First-principles data

According to DFT (PBEsol), MoAu3 (space group Pmmn) has a DOS near EF (about ±0.2 eV) of 1.014 states/eV per atom, a DOS spin polarization near EF of 48.82 % and a maximum local spin moment of 0.685 μ_B.

According to DFT (LDA), SrAuCuGe2 (space group I-4m2) has a DOS near EF (about ±0.2 eV) of 0.313 states/eV per atom.

At the BEEF-vdW level, MnIr2 (space group C2/m) (remark: not the ground state; doubtful) shows a ΔHf of -0.1 eV per atom.

At the DFT (r2SCAN) level, Ti3Pd5 (space group P4/mmm) shows a volume of 15 Å^3/atom.

According to PET-MAD-S 1.6 (machine-learned potential), SrPb4Se4S (space group Immm) (-1% isotropic strain within the (100) plane) has a strain energy of 1.579 meV per atom and a mean in-plane normal stress in the tension-positive convention of -0.901 GPa.

At the r²SCAN+D3(BJ) level, CuP2VS6 (space group P2/c) (remark: not the ground state) shows a theoretical density of 3.239 g/cm^3, a nearest-neighbor distance averaged over all atoms of 2.104 angstrom, a unit-cell parameter a of 6.629 angstrom, a unit cell dimension b of 10.21 angstrom, a c lattice constant of 5.857 angstrom and a β angle of the conventional unit cell of 107.5 deg.

At the MACE-MPA-0 (machine-learned potential) level, ordered K0.5Na0.5Sr0.5Ca0.5Cl3 (space group R3) shows a volume of 31 Å^3/atom.

At the DFT (PBEsol) level, lithium hexafluoroantimonate (space group Fm-3m) (remark: doubtful) shows a hole effective mass (harmonic mean over directions) of 3.076 m0.

At the DFT (r2SCAN) level, HfTaCoSi2 (space group I-4m2) shows a volume of 16 Å^3/atom.

At the mBEEF level, NbCo2Al3 (space group P4/mmm) shows a DOS near EF (about ±0.2 eV) of 0.495 states/eV per atom.

At the rVV10 level, C5H10N2NiO8 (space group P-1) shows a lowest zone-center optical phonon frequency (negative if imaginary) of 48.38 1/cm.

According to DFT (PBEsol), Cu2CoI4 (space group Fmm2) (+0.75% biaxial strain in the (001) plane) has a photon energy at which the absorption coefficient reaches 10 μm⁻¹ of 0.802 eV, a reflectance (589 nm) of 13.74 %, a refractive index at 589 nm of 1.988, an extinction coefficient at 589 nm of 0.538, a refractive index at 193 nm of 2.481 and an extinction coefficient at 193 nm of 1.389.